Computed values

## cubic VFeIrGe (F-43m, no. 216), at the lattice parameters of VFeCoGe
optB86b-vdW results
net spin moment: 0.47 μB/atom

## B2 PdMn (Pm-3m)
SCAN results
net spin moment: 0.00 μB/atom

## monoclinic NbTi3O8 (C2/m, no. 12), (001) biaxial strain, ε = +1.2%
GGA-PBE results
net spin moment: 0.06 μB/atom

## orthorhombic Pb2SbVO6 (Amm2, no. 38), under uniaxial strain of +1% in the [010] direction
LAK results
net spin moment: 0.17 μB/atom

## Mn5Au4Si6 (Immm)
GGA-PBE results
net spin moment: 0.10 μB/atom

## VPtSSe3 (Pm)
r²SCAN+rVV10 results
net spin moment: 0.17 μB/atom

## cubic Ti2MnOs (Fm-3m, no. 225), at p = 3 GPa
GGA-PBE results
net spin moment: 0.12 μB/atom

## Sb2Sr2CaFe2O8 (I4/mmm)
r²SCAN+rVV10 results
net spin moment: 0.44 μB/atom

## orthorhombic CrVSe4 (Imma, no. 74), at p = 0.5 GPa
GGA-PBE results
net spin moment: 0.53 μB/atom

## tetragonal KLaCr2O6 (P4/mmm, no. 123), at p = 8 GPa
LDA results
net spin moment: 0.40 μB/atom

## trigonal Re2S3Te (P3m1, no. 156)
GGA-PBEsol results
net spin moment: 0.00 μB/atom

## rhombohedral LaFeO3 (R-3c, no. 167), at p = 12 GPa
WC results
net spin moment: 0.51 μB/atom
observed: LaFeO3 (orthorhombic perovskite, Pnma) at ambient pressure: saturation moment per atom 0.0088 μB (single crystal, in a saturating field, weak ferromagnetic moment of canted antiferromagnet, bulk)